Computed values

Compound & Symmetry & Case & Theory & Remark & Highest-frequency Γ mode without LO–TO splitting [cm^-1] \\
\hline
Ba2IrCu & R3m, #160 & +0.75% (0001) biaxial strain & r2SCAN & without LO-TO splitting & 175 \\